{"formula": "WO3", "sg": "Cmmm", "case": "neutral vacancy on the O sublattice (site 2 of 2), +0.75% biaxial (110) strain, 32-atom supercell, W-rich conditions", "xc": "PBEsol", "remark": "doubtful", "E_form [eV]": -0.15}
{"formula": "SnZrHf2Sr4O12", "sg": "P2/m", "xc": "r2SCAN", "remark": "doubtful: it includes the strain energy of another functional's geometry", "ΔEf [eV per atom]": -3.42}